Calculated properties

compound, space group, functional, remark, result
Sr3CeTh2N6, C2/m, HSE06, -, computed E_gap 1.96 eV
La2AgGa3Al4, P-4m2, r2SCAN, -, Fermi-level DOS projected onto La 5d orbitals (per eV per La atom) 0.36; Fermi-level DOS projected onto La 4f orbitals (per eV per La atom) 0.082; Fermi-level DOS projected onto Ag 4d orbitals (per eV per Ag atom) 0.027; Fermi-level DOS projected onto Ga 4s orbitals (per eV per Ga atom) 0.031; Fermi-level DOS projected onto Ga 4p orbitals (per eV per Ga atom) 0.17; Fermi-level DOS projected onto Al 3p orbitals (per eV per Al atom) 0.12
Ni2SnTe2, P63/mmc, HSE06, -, computed E_gap 0.00 eV
SrCaInAl, F-43m, r2SCAN, -, Re εr at 633 nm wavelength -8.3; Im(ε) at 633 nm 13
gallium monotelluride, R3m, r2SCAN+rVV10, -, in-plane (ab) electron effective mass 0.25 m₀; electron effective mass along the c axis 0.31 m₀
TiPdAuAl, F-43m, r2SCAN, -, "Ti 3d orbital occupancy per atom 2.8; titanium 3d band centre (filled states only, Fermi level at zero) -2.21 eV; Pd 4d orbital occupancy per atom 9.3; palladium 4d band centre (filled states only, Fermi level at zero) -3.62 eV; Au 5d orbital occupancy per atom 9.5; gold 5d band centre (filled states only, Fermi level at zero) -5.73 eV"
dicesium sulfide, P63/mmc, r2SCAN+rVV10 shifted to the HSE06 gap, -, refractive index in the long-wavelength limit 2.02; high-frequency dielectric constant ε∞ 4.08; refractive index at a wavelength of 589 nm 2.11; zero-frequency electronic birefringence Δn(0) 0.082; refractive-index anisotropy at 589 nm 0.097; Abbe value 15
CaTa3S6, P63/mcm, r2SCAN, -, single-crystal elastic constant C11 185 GPa; single-crystal elastic constant C12 48.8 GPa; single-crystal elastic constant C13 28.1 GPa; single-crystal elastic constant C33 104 GPa; single-crystal elastic constant C44 29.9 GPa
Yb2Mn2O7, Fd-3m, r2SCAN+U, -, Yb 5d orbital occupancy per atom 1.1; normalized first moment of the occupied Yb 5d projected density of states about the VBM -3.54 eV; Yb 4f orbital occupancy per atom 13.1; normalized first moment of the occupied Yb 4f projected density of states about the VBM -1.40 eV; Mn 3d orbital occupancy per atom 4.8; normalized first moment of the occupied Mn 3d projected density of states about the VBM -4.07 eV
In2MoSbO8, Cmmm, r2SCAN+U, -, total magnetic moment per atom 0.00 μ_B/atom
CoCrF5, Immm, r2SCAN+U, -, ⟨q_Bader⟩(Co) 1.59 e; ⟨q_Bader⟩(Cr) 2.10 e; ⟨q_Bader⟩(F) -0.74 e
ZrAuGa2, P4/mmm, r2SCAN, "metallic, and in good metals electrons carry most of the heat", electronic thermal conductivity from the Wiedemann–Franz law at 300 K 38 W m-1 K-1; B/G ratio 2.36; longitudinal wave velocity 4.41 km/s; transverse sound velocity 2.29 km/s; vm 2.56 km/s; ΘD 294 K; minimum lattice thermal conductivity 0.74 W m-1 K-1
Bi4MgTe7, P-3m1, HSE06, -, computed E_gap 0.98 eV
Zr3NbZn2, P4/mmm, r2SCAN, -, color coordinate L* 77; a* coordinate in CIELAB color space 1; color parameter b* -3; C* (CIELAB color) 3
BaMgZn2Br8, P-3, r2SCAN+rVV10, -, formation energy relative to the convex hull 44 meV atom⁻¹; cohesion energy 3.13 eV per atom; crystal density 4.53 g/cm^3
Pd3Bi2, Ibam, r2SCAN, -, ρ × λ (worst axis) 22.0 ×10⁻¹⁶ Ω m²
Sr4SbNTe, Cmcm, r2SCAN+rVV10, -, single-crystal elastic constant C11 85.7 GPa; single-crystal elastic constant C12 20.9 GPa; single-crystal elastic constant C13 23.9 GPa; single-crystal elastic constant C22 87.5 GPa; single-crystal elastic constant C23 22.5 GPa; single-crystal elastic constant C33 84.5 GPa
SrCuGa4, Cmcm, r2SCAN, -, Fermi-level DOS projected onto Sr 4d orbitals (per eV per Sr atom) 0.27; Fermi-level DOS projected onto Cu 3d orbitals (per eV per Cu atom) 0.082; Fermi-level DOS projected onto Ga 4s orbitals (per eV per Ga atom) 0.073; Fermi-level DOS projected onto Ga 4p orbitals (per eV per Ga atom) 0.23
Na2Cu3O4, C2/m, HSE06, -, computed E_gap 2.75 eV
rubidium triiodoplumbate, Pnma, r2SCAN+rVV10, -, normalized first moment of the occupied I 5p projected density of states about the VBM -1.43 eV
Sc3Zn9Al2, Immm, r2SCAN, -, bandwidth of hyperbolic dispersion 0.00 eV; ⟨ε2^inter⟩ (800–2500 nm) 44
Ti2Mo2Rh, I4/mmm, r2SCAN, -, ⟨q_Bader⟩(Ti) 1.31 e; ⟨q_Bader⟩(Mo) -0.54 e; ⟨q_Bader⟩(Rh) -1.54 e
TiMoNi14, P4/mmm, r2SCAN, -, total magnetic moment per atom 0.31 μ_B/atom
C20H34N2NiO4P2S4, P-1, r2SCAN+rVV10, -, shortest N–Ni distance 2.08 angstrom